| compound | space group | case | functional | DOS near EF (about ±0.4 eV) [states/eV per atom] |
|---|---|---|---|---|
| In₅Sr | F4̄3m | - | HSE06 | 0.484 |
| Nb | - | substitutional Zn, 1/32 substitution | rVV10 | 1.347 |